At the PBEsol level, BaAgIn$_{6}$ [P4/mmm] shows an isotropic shear modulus μ (Hill approximation) of 20.27 GPa, a polycrystalline Young's modulus (Hill) of 53.07 GPa, a C$_{11}$ of 67.96 GPa, a C$_{12}$ of 30.52 GPa, a C$_{13}$ of 35.37 GPa and a C$_{33}$ of 80.71 GPa. According to r2SCAN+rVV10, Rh$_{2}$Co$_{4}$AlGa$_{5}$ [I4/mmm] has a magnetic moment of 0.17 μB/atom. According to HSE06, La$_{3}$Zr$_{2}$N$_{4}$ [P$\bar{3}$m1] has a theoretical bandgap energy of 0.00 eV. According to r2SCAN, HfRuTiSi2 [I-4m2] has a bulk elastic modulus of 179 GPa. According to PBEsol, Ru$_{3}$Ir$_{2}$Ag [P3m1] has an electronic density of states near the Fermi level (within about 0.2 eV) of 0.954 states/eV per atom, an isotropic shear modulus μ (Hill approximation) of 151.4 GPa, a polycrystalline Young's modulus (Hill) of 387.6 GPa, a C$_{11}$ of 597.3 GPa, a C$_{12}$ of 194.9 GPa and a C$_{13}$ of 142.0 GPa. Experiment gives unstrained Co (P63/mmc) a saturation moment per atom of 1.72 μB (bulk). At the LDA level, hcp Co (under uniaxial strain of +2% in the [1$\bar{1}$00] direction) shows a magnetic moment of 1.61 μB/atom. According to PET-OMAD-S (machine-learned potential), Ir$_{3}$Ga$_{2}$Al [P4/mmm] has an isotropic shear modulus μ (Hill approximation) of 83.15 GPa, a polycrystalline Young's modulus (Hill) of 221.9 GPa, a C$_{11}$ of 305.9 GPa, a C$_{12}$ of 181.9 GPa, a C$_{13}$ of 182.9 GPa and a C$_{33}$ of 305.1 GPa. At the PET-OMat-S (machine-learned potential) level, BaPtZn$_{2}$Ga [I4mm] shows a bulk elastic modulus of 55 GPa. According to PBEsol, Pd$_{3}$Co$_{2}$CuIn$_{6}$ [R$\bar{3}$] has a bulk elastic modulus of 106 GPa. At the r2SCAN+SOC level, η-Ti$_{3}$N$_{2}$ [R$\bar{3}$m] shows a volume of 11.1 Å³ per atom. At the r2SCAN level, BeZn$_{3}$Te$_{3}$S [Cm] shows a unit cell dimension a of 8.219 Å, a unit cell dimension b of 8.253 Å, a unit cell dimension c of 7.059 Å, a mass density of 5.249 g/cc, an average nearest-neighbour interatomic distance of 2.353 Å and an angle β between the conventional lattice vectors a and c of 125.0 degrees. According to PET-OMAD-S (machine-learned potential), ordered Cs$_{0.25}$Rb$_{0.75}$Cl$_{2}$ [Cm] has a volume of 35.0 Å³ per atom.